DFT results

We ran LAK on TaSiGe (P3212) and found that its density of electronic states g(E) within roughly 0.2 eV on either side of the Fermi level is 0.318 states/eV per atom.
We ran DFT-PBEsol on the Nb-Pt compound Nb2Pt (I4/mcm) (at 9 GPa) and found that its density of electronic states g(E) within roughly 0.2 eV on either side of the Fermi level is 0.942 states/eV per atom.
We ran MS-B86bl on the Ru-Cu-Ti compound RuCuTi2 (Fm-3m) (on the lattice of RuCuAl2) and found that its density of electronic states g(E) within roughly 0.2 eV on either side of the Fermi level is 0.672 states/eV per atom and its average Fermi velocity is 3.644 10⁵ m/s.
When the magnesium nickel thorium nitride MgNiTh2N4 (Pmm2) is calculated with mTASK, the density of electronic states g(E) within roughly 0.2 eV on either side of the Fermi level is 0.162 states/eV per atom.
When Y3MoRu4 (P4/mmm) is calculated with HSEsol, the density of electronic states g(E) within roughly 0.2 eV on either side of the Fermi level is 0.375 states/eV per atom.
When the Hf-Pt-Al compound HfPt5Al4 (P4/mmm) is calculated with vdW-DF2, the density of electronic states g(E) within roughly 0.2 eV on either side of the Fermi level is 0.463 states/eV per atom.
When the tin germanide SnGe2 (P-3m1) (+0.5% biaxial strain in the (0001) plane) is calculated with DFT-r2SCAN, the density of electronic states g(E) within roughly 0.2 eV on either side of the Fermi level is 0.040 states/eV per atom, the elastic strain energy is 0.572 meV/atom and the mean biaxial stress (tension positive) is 0.672 GPa.
When HgCu2GeS2Te2 (Fmm2) (-1.6% biaxial strain in the (010) plane) is calculated with DFT-r2SCAN, the density of electronic states g(E) within roughly 0.2 eV on either side of the Fermi level is 0.046 states/eV per atom, the elastic strain energy is 4.300 meV/atom and the mean biaxial stress (tension positive) is -1.815 GPa.
We ran DFT-PBEsol on the Ba-Ag-Bi compound BaAgBi (P-6m2) (on the lattice of BaAgSb) and found that its density of electronic states g(E) within roughly 0.2 eV on either side of the Fermi level is 0.271 states/eV per atom and its average Fermi velocity is 2.450 10⁵ m/s.
When the V-Ni compound V4Ni (C2/m) (+3% biaxial strain in the (001) plane) is calculated with MS-B86bl, the density of electronic states g(E) within roughly 0.2 eV on either side of the Fermi level is 1.014 states/eV per atom.
We ran DFT-r2SCAN on the Cd-Ti compound CdTi (P-6m2) and found that its density of electronic states g(E) within roughly 0.2 eV on either side of the Fermi level is 0.686 states/eV per atom, its orientationally averaged unscreened plasma frequency is 3.544 eV, its ωp (basal plane) is 4.311 eV, its intraband plasma frequency ωp (E ∥ c) is 0.707 eV, its ⟨ρλ⟩ (orientational average) is 19.43 10⁻¹⁶ Ω m² and its in-plane ρ0 × λ (⊥ c) is 13.17 10⁻¹⁶ Ω m².
We ran DFT-HSE06 on tetragonal CuSrO2 (+3.6% uniaxial strain along [110], other dimensions held) and found that its density of electronic states g(E) within roughly 0.2 eV on either side of the Fermi level is 0.145 states/eV per atom.